DFT results

a substrate-free ZrO₂ film with a thickness of 8 cation layers, cut parallel to the (111) plane of the polar Pca21 crystal (c-axis polarization, substitution of 2 F for one O on both sides of the slab (4 per side, cell area 46 Å²)) was studied in r2SCAN+rVV10 (remark: not checked against measurements), where its mean bond length of F bound to 1 cation (at the polarization's negative face) equals 1.88 Å, its mean Bader charge of F bound to 1 cation (at the polarization's negative face) equals -0.65 e, its mean M–(μ_2-F) bond distance on the face with negative bound charge equals 2.15 Å, its average Bader charge of F bonded to 2 cations at the negative polar face equals -0.74 e, its mean M–(μ_3-F) bond distance on the face with negative bound charge equals 2.25 Å and its average Bader charge of F bonded to 3 cations at the negative polar face equals -0.79 e.

a substrate-free HfO₂ film with a thickness of 8 cation layers, cut parallel to the (011) plane of the polar Pca21 crystal (polar axis along c, 1 HF adsorbed on each surface per 37 Å² cell) was studied in r2SCAN+rVV10 (remark: not checked against measurements; it may have no barrier to the lower form; only metastable), where its mean bond length of F bound to 1 cation (at the polarization's negative face) equals 1.91 Å, its mean Bader charge of F bound to 1 cation (at the polarization's negative face) equals -0.69 e, its mean M–(μ_2-O) bond distance on the face with negative bound charge equals 2.01 Å, its average Bader charge of O bonded to 2 cations at the negative polar face equals -1.26 e, its mean M–(μ_3-O) bond distance on the face with negative bound charge equals 2.08 Å and its average Bader charge of O bonded to 3 cations at the negative polar face equals -1.29 e.

Within r2SCAN+rVV10, an isolated slab of 6 cation layers cleaved from bulk brookite TiO₂ parallel to (100) (indexed with a = 9.2 Å, b = 5.4 Å, c = 5.1 Å, coverage of 3 HF per 28 Å² on each surface) (remark: not checked against measurements) is found to have an average cation–F bond length for surface F coordinated to 1 cation of 1.80 Å, a mean q_Bader of surface F bound to 1 cation of -0.65 e, an average bond length d_avg of surface F coordinated to 2 metal atoms of 1.99 Å, a Bader partial charge averaged over surface fluorine atoms bridging 2 cations of -0.71 e, an average bond length d_avg of surface O coordinated to 3 metal atoms of 1.95 Å and a Bader partial charge averaged over surface oxygen atoms bridging 3 cations of -1.16 e.

a vacuum-separated Hf₀.₅Zr₀.₅O₂ (101) slab containing 5 cation planes and constructed from the tetragonal structure (space group P42/nmc) (3.6 x 3.6 x 5.2 Å reference cell for hkl, interleaved Hf and Zr planes, top and bottom surfaces each with 4 HF adsorbed per 45 Å² cell) was studied in r2SCAN+rVV10 (remark: not checked against measurements; it may have no barrier to the lower form; sensitive to the arrangement of H; only metastable), where its mean bond length of F bound to 1 cation (at the face with the higher vacuum level) equals 2.00 Å, its mean Bader charge of F bound to 1 cation (at the face with the higher vacuum level) equals -0.74 e, its average bond length d_avg of F coordinated to 2 metal atoms at the surface with higher E_vac equals 2.20 Å, its ⟨q_Bader⟩ of F bound to 2 cations at the higher-E_vac surface equals -0.78 e, its average bond length d_avg of O coordinated to 3 metal atoms at the surface with higher E_vac equals 2.11 Å and its ⟨q_Bader⟩ of O bound to 3 cations at the higher-E_vac surface equals -1.31 e.

Within r2SCAN+rVV10, a freestanding GaN thin film with (112̄0) orientation and 10 cation layers derived from the wurtzite structure (P63mc) (HF uptake: 3 per 29 Å² per face) (remark: not checked against measurements; some molecules are loosely bound and turn easily; sensitive to the arrangement of H) is found to have a mean bond length of F bound to 1 cation (at the face with the lower vacuum level) of 1.82 Å, a mean Bader charge of F bound to 1 cation (at the face with the lower vacuum level) of -0.77 e, a mean d(cation–NH) for NH bonded to 3 cations on the face with lower E_vac of 1.96 Å, a ⟨q_Bader⟩ for NH coordinated by 3 cations on the lower-E_vac surface of -1.02 e, a mean d(cation–NH₂) for NH₂ bonded to 2 cations on the face with lower E_vac of 1.99 Å and a ⟨q_Bader⟩ for NH₂ coordinated by 2 cations on the lower-E_vac surface of -0.44 e.